{"formula": "IrKS2", "case": "(11-20)-cut slab, about 11 Å thick (on the ordered crystal's own axes)", "xc": "WC", "electron affinity [eV]": 2.92}
{"formula": "tetragonal Ca3Ga2O6", "sg": "I4/mmm", "case": "(101)-oriented surface, 7.4 Å film", "xc": "HSE12", "electron affinity [eV]": 2.63}
{"formula": "orthorhombic S3SeSnZr", "sg": "Pmn21", "case": "2D slab, 5 layers", "xc": "r²SCAN+D3(BJ)-ATM", "remark": "doubtful", "electron affinity [eV]": 6.17}
{"formula": "monoclinic GaInSe3", "sg": "C2/m", "case": "2D slab, 1 layer", "xc": "PBEsol+D3(BJ)", "electron affinity [eV]": 4.89}
{"formula": "BaSiO3", "sg": "P212121", "case": "(001) surface, 18.7 Å film", "xc": "HSE06", "electron affinity [eV]": 0.76}
{"formula": "Ba3IrC3N3", "sg": "P63/m", "case": "(0001) surface, 5.7 Å film", "xc": "PBEsol", "electron affinity [eV]": 1.72}
{"formula": "monoclinic CoO4V", "sg": "C2/m", "case": "(001)-oriented surface, 11.8 Å film", "xc": "HISS", "electron affinity [eV]": 5.03}
{"formula": "monoclinic Na2O3Ti", "sg": "C2/c", "case": "(001)-oriented surface, 10.0 Å film", "xc": "PBEsol", "electron affinity [eV]": 1.69}